compound  symmetry  theory  B0 [GPa]
NbW3  Fm-3m  GGA-PBEsol  290